Relaxed structures from a DFT study of the reaction O-H* + InMe3 → O-InMe2* + CH4 (first ligand exchange) on hydroxylated bixbyite Y2O3(111), with 3.1 bridging OH per nm²

They can include metastable forms and reference structures, such as a clean host or a free molecule. Learned potentials proposed many of the starting structures, and made any amorphous part.

A slab (C3H21InO78Y48), relaxed in r2SCAN+rVV10 with the first 49 atoms held:
151
Lattice="14.9658 0 0 -7.4829 12.9608 0 0 0 27.5" pbc="T T F"
H -1.825 3.313 6.002
H 5.525 9.718 6.001
H -3.696 12.884 6
H 0.259 6.599 6.153
H -1.896 9.438 6.152
H 1.63 9.884 6.155
O -1.912 3.443 6.949
O 5.454 9.577 6.948
O -3.539 12.894 6.947
O 0.044 6.606 7.089
O -1.782 9.615 7.089
O 1.737 9.692 7.09
O 3.625 6.319 7.573
O -3.821 6.657 7.573
O 0.195 12.936 7.573
O 10.947 0.073 7.771
O 9.253 3.141 7.771
O 2.074 3.438 7.77
O 5.58 3.372 7.772
O 7.615 6.438 7.772
O 9.425 9.44 7.77
Y -1.958 5.545 8.085
Y 3.656 8.487 8.086
Y -1.699 11.879 8.085
Y 3.739 2.058 8.239
Y 7.326 2.067 8.162
Y 11.31 2.204 8.24
Y 9.509 5.306 8.162
Y 5.612 5.577 8.162
Y 7.398 8.688 8.24
Y 1.765 5.472 8.426
Y -0.001 8.637 8.361
Y -3.624 8.691 8.426
Y 1.857 11.748 8.427
Y 0.221 2.395 8.503
Y -5.519 11.567 8.505
Y 5.295 11.95 8.504
O 1.839 0.818 8.775
O 13.335 1.179 8.775
O 7.274 10.954 8.776
O 5.481 0.798 9.087
O 11.531 4.343 9.086
O -0.263 4.528 9.118
O 5.435 7.81 9.087
O 3.69 10.464 9.118
O -3.429 10.92 9.118
O -1.657 7.545 9.301
O 1.773 7.75 9.302
O -0.12 10.617 9.302
O 7.569 2.312 10.309
O 5.697 5.241 10.308
O 9.169 5.39 10.305
O 11.026 1.926 10.477
O 3.639 2.441 10.48
O 7.778 8.58 10.475
O 2.042 5.159 10.645
O -4.039 8.608 10.643
O 1.986 12.155 10.643
O 0.233 2.145 10.736
O -5.728 11.681 10.737
O 5.504 12.082 10.732
Y 2.101 0.943 11.108
Y 13.094 1.342 11.112
Y 7.252 10.663 11.111
Y 5.615 1.348 11.189
Y 10.994 4.19 11.188
Y 5.835 7.421 11.189
Y 0.006 4.323 11.327
Y -3.733 10.78 11.331
Y 3.732 10.799 11.323
Y 7.48 4.319 11.36
Y 9.132 1.221 11.482
Y 3.967 4.446 11.49
Y 1.87 7.302 11.543
Y 9.342 7.292 11.479
Y -2.107 7.674 11.533
Y 0.222 10.941 11.533
O -0.226 6.483 11.919
O 1.966 9.528 11.917
O -1.744 9.891 11.909
O 4.032 0.019 12.024
O 12.933 3.469 12.007
O 5.489 9.459 12.002
O 7.18 0.073 12.206
O 11.311 6.185 12.182
O 3.937 6.704 12.19
O 5.78 3.234 12.39
O 9.275 3.39 12.39
O 7.384 6.329 12.389
O 13.184 0.865 13.348
O 7.622 10.984 13.34
O 1.657 1.095 13.356
O 0.277 4.12 13.534
O 3.778 11.14 13.52
O 9.539 0.829 13.585
O 3.434 4.285 13.592
O 9.473 7.841 13.566
O -4.003 10.659 13.557
O -1.853 7.797 13.848
O 0.18 10.685 13.83
O 1.631 7.476 13.858
Y -1.759 3.158 14.217
Y -0.206 6.241 14.163
Y 2.174 9.68 14.166
Y 5.625 9.857 14.209
Y -1.936 9.967 14.162
Y -3.912 12.909 14.205
Y 7.479 12.953 14.292
Y 3.644 6.441 14.427
Y -3.755 6.573 14.429
Y 0.147 12.928 14.416
Y 9.362 3.065 14.542
Y 5.448 3.337 14.54
Y 7.636 6.577 14.541
Y 11.333 0.141 14.573
Y 1.951 3.087 14.582
Y 9.179 9.717 14.572
O 7.353 2.198 14.9
O -2.071 5.195 14.867
O 9.382 5.264 14.913
O 5.703 5.503 14.918
O 4.007 8.58 14.863
O -1.959 12.156 15.019
O 3.819 1.954 15.091
O 11.354 2.311 15.089
O 7.278 8.675 15.08
O -5.716 11.983 15.531
O -0.048 2.034 15.558
O 2.056 11.905 15.641
O 5.745 11.9 15.558
O 1.874 5.216 15.695
O -4.006 8.641 15.713
H -1.447 8.794 16.412
H -0.266 2.034 16.494
H 0.118 9.649 16.453
H 5.848 11.692 16.491
H -5.527 12.113 16.467
H 1.777 5.361 16.64
H -3.766 8.723 16.639
H 1.884 11.84 16.584
C -0.88 9.598 16.901
H 7.677 0.826 17.086
In -1.713 11.681 17.128
C 7.323 0.106 17.83
H -4.35 11.021 17.763
H -4.132 12.799 17.807
H -0.745 9.251 17.93
C -3.685 11.834 18.064
H 0.7 12.54 18.253
H 6.882 0.701 18.633
H -3.589 11.8 19.151

A slab (C3H21InO78Y48), relaxed in r2SCAN+rVV10 with the first 49 atoms held:
151
Lattice="14.9658 0 0 -7.4829 12.9608 0 0 0 27.5" pbc="T T F"
H -1.825 3.313 6.002
H 5.525 9.718 6.001
H -3.696 12.884 6
H 0.259 6.599 6.153
H -1.896 9.438 6.152
H 1.63 9.884 6.155
O -1.912 3.443 6.949
O 5.454 9.577 6.948
O -3.539 12.894 6.947
O 0.044 6.606 7.089
O -1.782 9.615 7.089
O 1.737 9.692 7.09
O 3.625 6.319 7.573
O -3.821 6.657 7.573
O 0.195 12.936 7.573
O 10.947 0.073 7.771
O 9.253 3.141 7.771
O 2.074 3.438 7.77
O 5.58 3.372 7.772
O 7.615 6.438 7.772
O 9.425 9.44 7.77
Y -1.958 5.545 8.085
Y 3.656 8.487 8.086
Y -1.699 11.879 8.085
Y 3.739 2.058 8.239
Y 7.326 2.067 8.162
Y 11.31 2.204 8.24
Y 9.509 5.306 8.162
Y 5.612 5.577 8.162
Y 7.398 8.688 8.24
Y 1.765 5.472 8.426
Y -0.001 8.637 8.361
Y -3.624 8.691 8.426
Y 1.857 11.748 8.427
Y 0.221 2.395 8.503
Y -5.519 11.567 8.505
Y 5.295 11.95 8.504
O 1.839 0.818 8.775
O 13.335 1.179 8.775
O 7.274 10.954 8.776
O 5.481 0.798 9.087
O 11.531 4.343 9.086
O -0.263 4.528 9.118
O 5.435 7.81 9.087
O 3.69 10.464 9.118
O -3.429 10.92 9.118
O -1.657 7.545 9.301
O 1.773 7.75 9.302
O -0.12 10.617 9.302
O 7.573 2.316 10.308
O 5.711 5.245 10.31
O 9.174 5.41 10.315
O 11.026 1.928 10.477
O 3.643 2.444 10.475
O 7.781 8.578 10.482
O 2.047 5.156 10.639
O -4.042 8.607 10.65
O 1.991 12.148 10.641
O 0.228 2.147 10.731
O -5.736 11.684 10.735
O 5.507 12.079 10.734
Y 2.103 0.946 11.111
Y 13.094 1.343 11.113
Y 7.259 10.662 11.111
Y 5.62 1.341 11.188
Y 10.992 4.193 11.19
Y 5.842 7.415 11.19
Y 0.007 4.319 11.321
Y -3.738 10.793 11.323
Y 3.729 10.803 11.314
Y 7.487 4.32 11.366
Y 9.131 1.214 11.488
Y 3.974 4.44 11.483
Y 1.877 7.293 11.532
Y 9.34 7.302 11.516
Y -2.1 7.686 11.534
Y 0.222 10.933 11.537
O -0.22 6.484 11.904
O 1.975 9.521 11.909
O -1.753 9.906 11.91
O 4.028 0.021 12.004
O 12.93 3.474 12.008
O 5.492 9.461 12
O 7.189 0.058 12.189
O 11.307 6.201 12.199
O 3.944 6.702 12.18
O 5.787 3.229 12.388
O 9.277 3.385 12.388
O 7.389 6.332 12.421
O 13.189 0.86 13.346
O 1.643 1.109 13.34
O 7.628 10.951 13.365
O 0.275 4.119 13.525
O -4.05 10.654 13.531
O 3.78 11.131 13.523
O 9.541 0.82 13.585
O 3.433 4.286 13.577
O 9.439 7.853 13.636
O -1.822 7.796 13.837
O 1.642 7.466 13.854
O 0.197 10.637 13.853
Y -0.198 6.235 14.145
Y 2.176 9.656 14.147
Y -1.756 3.153 14.216
Y 5.6 9.894 14.18
Y -1.972 10.007 14.157
Y -3.856 12.916 14.217
Y -7.474 12.956 14.292
Y 3.654 6.424 14.413
Y -3.721 6.579 14.423
Y 0.09 12.897 14.427
Y 9.362 3.036 14.539
Y 5.455 3.326 14.538
Y 11.327 0.145 14.58
Y 1.952 3.081 14.57
Y 7.662 6.538 14.587
Y 9.227 9.762 14.615
O 4.034 8.565 14.84
O 7.351 2.186 14.91
O -2.061 5.195 14.872
O 9.409 5.248 14.884
O 5.709 5.497 14.905
O -1.943 12.143 14.865
O 3.818 1.975 15.083
O 11.36 2.308 15.092
O 7.26 8.703 15.204
O 5.754 11.903 15.547
O -5.668 12.032 15.52
O -0.047 2.035 15.553
O 1.88 5.211 15.689
O -3.808 8.739 15.66
O 2.038 11.953 15.686
H -0.262 2.033 16.489
H 5.798 11.627 16.47
H -5.586 12.076 16.478
H 1.791 5.33 16.639
H -3.695 8.734 16.614
H 1.995 11.801 16.634
H 4.526 9.618 17.135
H 6.772 5.933 17.251
H 8.526 6.24 17.274
In 7.148 8.705 17.388
H -5.218 10.078 17.353
C 7.559 6.564 17.675
C 5.241 9.627 17.962
C 8.834 10.053 17.955
H 8.465 11.079 18.063
H 5.377 10.65 18.328
H 7.593 6.356 18.747
H 4.798 9.054 18.779
H 9.148 9.723 18.95

A slab (C3H21InO78Y48), relaxed in r2SCAN+rVV10 with the first 49 atoms held:
151
Lattice="14.9658 0 0 -7.4829 12.9608 0 0 0 27.5" pbc="T T F"
H -1.825 3.313 6.002
H 5.525 9.718 6.001
H -3.696 12.884 6
H 0.259 6.599 6.153
H -1.896 9.438 6.152
H 1.63 9.884 6.155
O -1.912 3.443 6.949
O 5.454 9.577 6.948
O -3.539 12.894 6.947
O 0.044 6.606 7.089
O -1.782 9.615 7.089
O 1.737 9.692 7.09
O 3.625 6.319 7.573
O -3.821 6.657 7.573
O 0.195 12.936 7.573
O 10.947 0.073 7.771
O 9.253 3.141 7.771
O 2.074 3.438 7.77
O 5.58 3.372 7.772
O 7.615 6.438 7.772
O 9.425 9.44 7.77
Y -1.958 5.545 8.085
Y 3.656 8.487 8.086
Y -1.699 11.879 8.085
Y 3.739 2.058 8.239
Y 7.326 2.067 8.162
Y 11.31 2.204 8.24
Y 9.509 5.306 8.162
Y 5.612 5.577 8.162
Y 7.398 8.688 8.24
Y 1.765 5.472 8.426
Y -0.001 8.637 8.361
Y -3.624 8.691 8.426
Y 1.857 11.748 8.427
Y 0.221 2.395 8.503
Y -5.519 11.567 8.505
Y 5.295 11.95 8.504
O 1.839 0.818 8.775
O 13.335 1.179 8.775
O 7.274 10.954 8.776
O 5.481 0.798 9.087
O 11.531 4.343 9.086
O -0.263 4.528 9.118
O 5.435 7.81 9.087
O 3.69 10.464 9.118
O -3.429 10.92 9.118
O -1.657 7.545 9.301
O 1.773 7.75 9.302
O -0.12 10.617 9.302
O 7.573 2.316 10.308
O 5.711 5.245 10.31
O 9.174 5.41 10.315
O 11.026 1.928 10.477
O 3.643 2.444 10.475
O 7.781 8.578 10.482
O 2.047 5.156 10.639
O -4.042 8.607 10.65
O 1.991 12.148 10.641
O 0.228 2.146 10.731
O -5.736 11.684 10.735
O 5.507 12.079 10.734
Y 2.103 0.947 11.111
Y 13.094 1.343 11.112
Y 7.259 10.662 11.112
Y 5.619 1.341 11.188
Y 10.992 4.193 11.19
Y 5.841 7.415 11.191
Y 0.008 4.319 11.322
Y -3.739 10.792 11.323
Y 3.73 10.803 11.314
Y 7.487 4.32 11.366
Y 9.131 1.214 11.487
Y 3.974 4.44 11.482
Y 1.877 7.293 11.532
Y 9.34 7.302 11.516
Y -2.1 7.686 11.535
Y 0.222 10.934 11.537
O -0.22 6.483 11.904
O 1.975 9.521 11.909
O -1.754 9.906 11.911
O 4.028 0.021 12.004
O 12.93 3.474 12.008
O 5.492 9.462 12
O 7.189 0.058 12.189
O 11.307 6.201 12.198
O 3.943 6.701 12.178
O 5.786 3.23 12.388
O 9.277 3.384 12.387
O 7.389 6.332 12.42
O 13.188 0.86 13.346
O 1.643 1.11 13.34
O 7.628 10.95 13.367
O 0.275 4.118 13.526
O -4.05 10.655 13.531
O 3.781 11.131 13.524
O 9.541 0.82 13.584
O 3.432 4.286 13.577
O 9.439 7.853 13.636
O -1.822 7.796 13.836
O 1.642 7.466 13.853
O 0.197 10.637 13.853
Y -0.198 6.235 14.145
Y 2.177 9.655 14.146
Y -1.756 3.154 14.216
Y 5.6 9.893 14.18
Y -1.973 10.006 14.158
Y -3.856 12.916 14.217
Y -7.474 12.957 14.292
Y 3.653 6.424 14.413
Y -3.721 6.579 14.423
Y 0.09 12.897 14.427
Y 9.362 3.035 14.538
Y 5.455 3.326 14.538
Y 11.326 0.145 14.579
Y 1.952 3.081 14.57
Y 7.663 6.536 14.584
Y 9.226 9.761 14.617
O 4.034 8.565 14.835
O 7.35 2.186 14.911
O -2.061 5.195 14.872
O 9.41 5.247 14.883
O 5.708 5.497 14.902
O -1.943 12.143 14.866
O 3.818 1.975 15.084
O 11.36 2.307 15.092
O 7.261 8.7 15.204
O 5.755 11.902 15.55
O -5.669 12.032 15.522
O -0.048 2.033 15.552
O 1.88 5.214 15.689
O -3.807 8.739 15.659
O 2.038 11.957 15.687
H -0.268 2.024 16.487
H 5.796 11.625 16.471
H -5.581 12.093 16.478
H 1.791 5.335 16.638
H -3.697 8.736 16.614
H 1.995 11.807 16.636
H 4.533 9.566 17.122
H 6.785 5.904 17.246
H 8.539 6.215 17.265
H -5.226 10.066 17.346
In 7.153 8.679 17.391
C 7.572 6.537 17.668
C 5.237 9.578 17.957
C 8.837 10.023 17.963
H 8.466 11.044 18.101
H 5.36 10.6 18.33
H 7.608 6.332 18.74
H 4.789 8.997 18.767
H 9.172 9.673 18.945

A slab (C3H21InO78Y48), relaxed in r2SCAN+rVV10 with the first 49 atoms held:
151
Lattice="14.9658 0 0 -7.4829 12.9608 0 0 0 27.5" pbc="T T F"
H -1.825 3.313 6.002
H 5.525 9.718 6.001
H -3.696 12.884 6
H 0.259 6.599 6.153
H -1.896 9.438 6.152
H 1.63 9.884 6.155
O -1.912 3.443 6.949
O 5.454 9.578 6.948
O -3.539 12.894 6.947
O 0.044 6.606 7.089
O -1.782 9.615 7.089
O 1.737 9.692 7.09
O 3.625 6.319 7.573
O -3.821 6.657 7.573
O 0.195 12.936 7.573
O 10.947 0.073 7.771
O 9.253 3.142 7.771
O 2.074 3.438 7.77
O 5.58 3.372 7.772
O 7.615 6.438 7.772
O 9.425 9.44 7.77
Y -1.958 5.546 8.085
Y 3.656 8.487 8.086
Y -1.699 11.879 8.085
Y 3.739 2.058 8.239
Y 7.326 2.067 8.162
Y 11.31 2.204 8.24
Y 9.509 5.306 8.162
Y 5.612 5.577 8.162
Y 7.398 8.688 8.24
Y 1.765 5.472 8.426
Y -0.001 8.637 8.362
Y -3.624 8.691 8.426
Y 1.857 11.748 8.427
Y 0.221 2.395 8.503
Y -5.519 11.567 8.505
Y 5.295 11.95 8.504
O 1.839 0.818 8.775
O 13.334 1.179 8.775
O 7.274 10.954 8.776
O 5.481 0.798 9.087
O 11.531 4.343 9.086
O -0.264 4.528 9.118
O 5.435 7.81 9.087
O 3.69 10.464 9.118
O -3.429 10.92 9.118
O -1.657 7.545 9.301
O 1.773 7.75 9.302
O -0.12 10.617 9.302
O 7.575 2.309 10.308
O 5.711 5.241 10.304
O 9.176 5.394 10.309
O 11.029 1.927 10.48
O 3.642 2.442 10.474
O 7.781 8.582 10.477
O 2.044 5.155 10.642
O -4.041 8.599 10.641
O 1.99 12.144 10.646
O 0.227 2.156 10.736
O -5.736 11.683 10.732
O 5.505 12.085 10.736
Y 2.102 0.945 11.11
Y 13.095 1.343 11.107
Y 7.252 10.664 11.112
Y 5.618 1.338 11.189
Y 10.988 4.184 11.189
Y 5.837 7.421 11.188
Y 0.011 4.333 11.332
Y -3.739 10.789 11.322
Y 3.732 10.799 11.327
Y 7.482 4.314 11.36
Y 9.129 1.207 11.49
Y 3.977 4.44 11.477
Y 1.887 7.294 11.534
Y 9.338 7.293 11.482
Y -2.108 7.679 11.532
Y 0.22 10.924 11.544
O -0.216 6.501 11.907
O 1.977 9.517 11.921
O -1.757 9.896 11.916
O 4.025 0.02 12.001
O 12.931 3.478 12.024
O 5.491 9.461 12.008
O 7.188 0.053 12.19
O 11.308 6.177 12.205
O 3.95 6.697 12.181
O 5.789 3.226 12.387
O 9.273 3.384 12.39
O 7.39 6.333 12.389
O 1.638 1.104 13.338
O 7.621 10.98 13.348
O 13.185 0.882 13.355
O -4.06 10.66 13.518
O 3.772 11.135 13.535
O 9.534 0.826 13.592
O 0.25 4.164 13.561
O 3.436 4.276 13.563
O 9.473 7.843 13.585
O -1.867 7.77 13.827
O 1.653 7.449 13.851
O 0.188 10.629 13.859
Y -1.743 3.114 14.204
Y -0.19 6.3 14.159
Y 2.177 9.655 14.165
Y 5.624 9.853 14.217
Y -1.996 9.999 14.167
Y -3.87 12.9 14.207
Y -7.478 12.957 14.291
Y 3.666 6.415 14.431
Y -3.792 6.62 14.415
Y 0.079 12.891 14.426
Y 9.348 3.045 14.54
Y 5.449 3.319 14.539
Y 7.628 6.571 14.542
Y 11.313 0.141 14.582
Y 1.961 3.087 14.573
Y 9.173 9.741 14.573
O 7.346 2.182 14.918
O 9.383 5.264 14.899
O 5.715 5.487 14.911
O 4.016 8.563 14.866
O -1.956 12.137 14.862
O -2.073 5.182 15.015
O 3.812 1.96 15.079
O 11.361 2.326 15.091
O 7.284 8.673 15.09
O -0.039 2.015 15.531
O -3.852 8.792 15.634
O 5.742 11.898 15.557
O -5.699 11.983 15.557
O 2.034 5.151 15.727
O 2.025 11.971 15.696
H 0.622 7.257 16.439
H -0.888 8.204 16.42
H -0.249 2.112 16.466
H 5.853 11.709 16.493
H -5.574 12.177 16.49
H 1.827 5.323 16.649
H -3.71 8.673 16.578
H 1.949 11.815 16.641
C -0.369 7.365 16.898
In -1.781 5.62 17.125
H 10.411 6.23 17.094
H -1.581 2.957 17.773
H 0.074 3.645 17.805
C 11.219 6.307 17.828
H -0.166 7.672 17.928
C -0.972 3.818 18.065
H -3.716 7.327 18.219
H 10.932 5.653 18.655
H -1.034 3.904 19.152

A slab (C2H17InO78Y48), relaxed in r2SCAN+rVV10 with the first 49 atoms held:
146
Lattice="14.9658 0 0 -7.4829 12.9608 0 0 0 27.5" pbc="T T F"
H -1.825 3.313 6.002
H 5.525 9.718 6.001
H -3.696 12.884 6
H 0.259 6.599 6.153
H -1.896 9.438 6.152
H 1.63 9.884 6.155
O -1.912 3.443 6.949
O 5.454 9.577 6.948
O -3.539 12.894 6.947
O 0.044 6.606 7.089
O -1.782 9.615 7.089
O 1.737 9.692 7.09
O 3.625 6.319 7.573
O -3.821 6.657 7.573
O 0.195 12.936 7.573
O 10.947 0.073 7.771
O 9.253 3.141 7.771
O 2.074 3.438 7.77
O 5.58 3.372 7.772
O 7.615 6.438 7.772
O 9.425 9.44 7.77
Y -1.958 5.545 8.085
Y 3.656 8.487 8.086
Y -1.699 11.879 8.085
Y 3.739 2.058 8.239
Y 7.326 2.067 8.162
Y 11.31 2.204 8.24
Y 9.509 5.306 8.162
Y 5.612 5.577 8.162
Y 7.398 8.688 8.24
Y 1.765 5.472 8.426
Y -0.001 8.637 8.361
Y -3.624 8.691 8.426
Y 1.857 11.748 8.427
Y 0.221 2.395 8.503
Y -5.519 11.567 8.505
Y 5.295 11.95 8.504
O 1.839 0.818 8.775
O 13.335 1.179 8.775
O 7.274 10.954 8.776
O 5.481 0.798 9.087
O 11.531 4.343 9.086
O -0.263 4.528 9.118
O 5.435 7.81 9.087
O 3.69 10.464 9.118
O -3.429 10.92 9.118
O -1.657 7.545 9.301
O 1.773 7.75 9.302
O -0.12 10.617 9.302
O 7.584 2.317 10.318
O 5.715 5.238 10.312
O 9.169 5.409 10.322
O 11.027 1.931 10.483
O 3.645 2.441 10.481
O 7.784 8.567 10.473
O 2.043 5.154 10.644
O 1.985 12.157 10.637
O 0.227 2.146 10.734
O -4.046 8.603 10.654
O -5.726 11.683 10.725
O 5.506 12.086 10.729
Y 2.101 0.942 11.123
Y 13.095 1.34 11.123
Y 7.264 10.661 11.085
Y 5.627 1.343 11.191
Y 10.994 4.191 11.194
Y 5.832 7.41 11.18
Y 0.005 4.316 11.326
Y -3.733 10.794 11.319
Y 3.72 10.813 11.298
Y 7.49 4.317 11.383
Y 9.145 1.212 11.518
Y 3.973 4.436 11.487
Y 1.87 7.292 11.536
Y 9.33 7.302 11.516
Y -2.108 7.683 11.541
Y 0.225 10.937 11.535
O -0.231 6.48 11.915
O 1.972 9.52 11.903
O 5.48 9.468 11.929
O -1.746 9.898 11.907
O 4.038 0.017 12
O 12.927 3.472 12.016
O 7.202 0.066 12.203
O 11.287 6.205 12.217
O 3.937 6.695 12.176
O 5.791 3.23 12.4
O 9.288 3.388 12.413
O 7.371 6.343 12.443
O 7.666 10.919 13.308
O 13.188 0.855 13.363
O 1.649 1.093 13.352
O 0.271 4.114 13.533
O -4.024 10.652 13.527
O 3.777 11.134 13.503
O 9.582 0.801 13.62
O 3.441 4.282 13.586
O 9.39 7.857 13.646
O 0.203 10.638 13.843
O 1.631 7.464 13.859
O -1.847 7.796 13.859
Y 2.185 9.658 14.144
Y 5.597 9.916 14.093
Y -1.755 3.133 14.226
Y -0.209 6.226 14.154
Y -1.956 10.014 14.15
Y -3.846 12.921 14.214
Y 7.455 12.895 14.333
Y 3.644 6.421 14.413
Y -3.741 6.578 14.439
Y 0.112 12.891 14.435
Y 11.384 0.091 14.642
Y 9.378 3.029 14.562
Y 1.95 3.058 14.564
Y 5.466 3.336 14.552
Y 7.636 6.601 14.601
Y 9.23 9.779 14.585
O 4.054 8.558 14.779
O 7.368 2.184 14.922
O -2.089 5.186 14.866
O 9.342 5.275 14.938
O 5.718 5.517 14.945
O -1.928 12.143 14.871
O 3.834 1.978 15.089
O 11.374 2.281 15.13
O 7.258 8.843 15.392
O 5.895 11.702 15.532
O -5.632 12.012 15.511
O -0.045 2.013 15.558
O 1.863 5.212 15.685
O -3.884 8.73 15.701
O 2.058 11.879 15.688
H -0.271 1.996 16.493
H -5.587 12.112 16.465
H 1.785 5.332 16.636
H -3.733 8.749 16.65
H 2.022 11.712 16.635
In 6.569 10.209 17.02
H 4.091 9.134 17.16
H -5.678 10.339 17.711
C 4.748 9.497 17.949
C 8.366 10.731 18.148
H -6.498 11.811 18.281
H 4.27 10.311 18.496
H 4.96 8.685 18.647
H 8.268 10.292 19.143

A slab (C2H17InO78Y48), relaxed in r2SCAN+rVV10 with the first 49 atoms held:
146
Lattice="14.9658 0 0 -7.4829 12.9608 0 0 0 27.5" pbc="T T F"
H -1.825 3.313 6.002
H 5.525 9.718 6.001
H -3.696 12.884 6
H 0.259 6.599 6.153
H -1.896 9.438 6.152
H 1.63 9.884 6.155
O -1.912 3.443 6.949
O 5.454 9.577 6.948
O -3.539 12.894 6.947
O 0.044 6.606 7.089
O -1.782 9.615 7.089
O 1.737 9.692 7.09
O 3.625 6.319 7.573
O -3.821 6.657 7.573
O 0.195 12.936 7.573
O 10.947 0.073 7.771
O 9.253 3.141 7.771
O 2.074 3.438 7.77
O 5.58 3.372 7.772
O 7.615 6.438 7.772
O 9.425 9.44 7.77
Y -1.958 5.545 8.085
Y 3.656 8.487 8.086
Y -1.699 11.879 8.085
Y 3.739 2.058 8.239
Y 7.326 2.067 8.162
Y 11.31 2.204 8.24
Y 9.509 5.306 8.162
Y 5.612 5.577 8.162
Y 7.398 8.688 8.24
Y 1.765 5.472 8.426
Y -0.001 8.637 8.361
Y -3.624 8.691 8.426
Y 1.857 11.748 8.427
Y 0.221 2.395 8.503
Y -5.519 11.567 8.505
Y 5.295 11.95 8.504
O 1.839 0.818 8.775
O 13.335 1.179 8.775
O 7.274 10.954 8.776
O 5.481 0.798 9.087
O 11.531 4.343 9.086
O -0.263 4.528 9.118
O 5.435 7.81 9.087
O 3.69 10.464 9.118
O -3.429 10.92 9.118
O -1.657 7.545 9.301
O 1.773 7.75 9.302
O -0.12 10.617 9.302
O 7.584 2.318 10.318
O 5.715 5.238 10.312
O 9.169 5.409 10.322
O 11.027 1.931 10.482
O 3.645 2.441 10.481
O 7.784 8.567 10.473
O 2.043 5.154 10.644
O 1.985 12.156 10.637
O 0.227 2.146 10.734
O -4.045 8.603 10.654
O -5.726 11.683 10.725
O 5.505 12.086 10.729
Y 2.101 0.942 11.124
Y 13.095 1.34 11.123
Y 7.264 10.662 11.084
Y 5.627 1.343 11.191
Y 10.994 4.191 11.194
Y 5.832 7.41 11.18
Y 0.005 4.316 11.326
Y -3.733 10.794 11.32
Y 3.719 10.813 11.298
Y 7.489 4.317 11.383
Y 9.146 1.213 11.517
Y 3.973 4.436 11.487
Y 1.87 7.292 11.536
Y 9.33 7.302 11.516
Y -2.108 7.683 11.541
Y 0.226 10.936 11.536
O -0.231 6.48 11.915
O 1.973 9.519 11.905
O 5.48 9.469 11.927
O -1.745 9.898 11.907
O 4.038 0.017 12.001
O 12.927 3.472 12.016
O 7.203 0.065 12.202
O 11.288 6.205 12.217
O 3.937 6.694 12.175
O 5.791 3.23 12.4
O 9.288 3.388 12.412
O 7.371 6.343 12.443
O 7.666 10.919 13.307
O 13.188 0.855 13.363
O 1.649 1.092 13.353
O 0.271 4.114 13.533
O -4.023 10.652 13.527
O 3.774 11.134 13.504
O 9.583 0.802 13.618
O 3.441 4.281 13.586
O 9.391 7.856 13.645
O 0.204 10.637 13.845
O 1.632 7.463 13.86
O -1.847 7.797 13.859
Y 2.187 9.655 14.148
Y 5.596 9.915 14.09
Y -1.755 3.133 14.226
Y -0.209 6.226 14.154
Y -1.954 10.015 14.15
Y -3.846 12.92 14.215
Y 7.455 12.893 14.334
Y 3.644 6.421 14.412
Y -3.742 6.578 14.439
Y 0.112 12.892 14.433
Y 11.384 0.093 14.642
Y 9.378 3.029 14.562
Y 1.95 3.058 14.564
Y 5.466 3.336 14.552
Y 7.635 6.601 14.6
Y 9.23 9.778 14.584
O 4.058 8.556 14.777
O 7.368 2.184 14.921
O -2.089 5.186 14.866
O 9.342 5.275 14.937
O 5.717 5.517 14.949
O -1.927 12.144 14.871
O 3.834 1.977 15.09
O 11.374 2.282 15.13
O 7.259 8.843 15.39
O 5.892 11.701 15.53
O -5.633 12.008 15.514
O -0.044 2.013 15.559
O 1.865 5.21 15.686
O -3.888 8.728 15.703
O 2.054 11.888 15.692
H -0.27 1.996 16.493
H -5.589 12.111 16.468
H 1.786 5.328 16.636
H 2 11.737 16.64
H -3.736 8.747 16.651
In 6.55 10.2 17.014
H 4.504 8.472 17.478
H 3.907 10.128 17.636
H -5.708 10.348 17.731
C 4.722 9.452 17.9
C 8.331 10.74 18.158
H -6.541 11.822 18.277
H 4.798 9.387 18.986
H 8.227 10.312 19.157
